DFT results

[transition-state theory on r²SCAN+rVV10 (no better than guessing on published processes)] clean copper (111) versus OH-terminated amorphous SiO2 (4.1 OH/nm²), initial uptake of HfCl4 after the inhibitor 1,2,4-triazole (100 Pa; a layer with a one-molecule gap in each cell wherever it stays), precursor at 10 Pa (remark: this method missed its lab check on sticking probabilities; first steps on ideal surfaces, not a film's selectivity; one patch of a glass that a learned potential made; the slab has a lower form; this approach missed its lab check on selectivity; uptake on Cu(111) may be too high): orders of magnitude by which uptake on Cu(111) is faster than on SiO2 at 150 °C = 0.0, orders of magnitude by which uptake on Cu(111) is faster than on SiO2 at 250 °C = 0.0